Calculated properties

Si3Ge (P-4m2) at a substitutional Te doping level of 1.5×10²¹/cm³ (4.17% of Si positions), ordered alloy, periodic array of neutral dopants, site beside 2 Si and 2 Ge, at the undoped r2SCAN lattice, site symmetry mm2, no spin-orbit coupling by TASK on r²SCAN geometries (remark: not checked against measurements; another form is close in energy, and other methods may prefer it) => energy of the conduction valley at 0.33 of the way from Γ to Z relative to the band edge (undoped host) 0.254 eV, change on doping in the energy of the conduction valley at 0.33 of the way from Γ to Z relative to the band edge -0.207 eV
Si3Ge (P-4m2) at a substitutional N doping level of 1.5×10²¹/cm³ (12.5% of Ge positions), ordered alloy, periodic array of neutral dopants, at the undoped r2SCAN lattice, site symmetry m, no spin-orbit coupling by HSE06 on r²SCAN geometries (remark: not checked against measurements; another form is close in energy, and other methods may prefer it) => energy of the conduction valley at 0.33 of the way from Γ to Z relative to the band edge (undoped host) 0.180 eV
Si3Ge (P-4m2) at a substitutional As doping level of 1.5×10²¹/cm³ (12.5% of Ge positions), ordered alloy, periodic dopants in charge state q = 0, undoped lattice parameters from r2SCAN, w/o SOC by TASK on r²SCAN geometries (remark: not checked against measurements) => energy of the conduction valley at 0.33 of the way from Γ to Z relative to the band edge (undoped host) 0.254 eV, change on doping in the energy of the conduction valley at 0.33 of the way from Γ to Z relative to the band edge 0.115 eV
crystalline Si3Ge (P-4m2) with 3.8×10²⁰ cm⁻³ of Ga impurities at 3.12% Ge-site occupancy, ordered alloy, periodic dopants in charge state q = 0, undoped lattice parameters from r2SCAN, w/o SOC by LAK on r²SCAN geometries (remark: not checked against measurements) => energy of the conduction valley at 0.33 of the way from Γ to Z relative to the band edge (undoped host) 0.156 eV, change on doping in the energy of the conduction valley at 0.33 of the way from Γ to Z relative to the band edge -0.006 eV
crystalline Si3Ge (P-4m2) with 7.5×10²⁰ cm⁻³ of Sn impurities at 2.08% Si-site occupancy, ordered alloy, periodic array of neutral dopants, site beside 2 Si and 2 Ge, at the undoped r2SCAN lattice, site symmetry mm2, no spin-orbit coupling by TASK on r²SCAN geometries (remark: not checked against measurements; another form is close in energy, and other methods may prefer it) => energy of the conduction valley at 0.33 of the way from Γ to Z relative to the band edge (undoped host) 0.254 eV, change on doping in the energy of the conduction valley at 0.33 of the way from Γ to Z relative to the band edge -0.005 eV